CH2CHCHCH2/Ir(211) adsorption system; detailed balance with unit sticking on RPBE//rev-vdW-DF2 (remark: the same calculation in rev-vdW-DF2 missed its lab check on binding energies); log10 of the desorption rate constant in s⁻¹ at 200 °C -5.3; log10 of the desorption rate constant in s⁻¹ at 300 °C -1.3; log10 of the desorption rate constant in s⁻¹ at 400 °C 1.6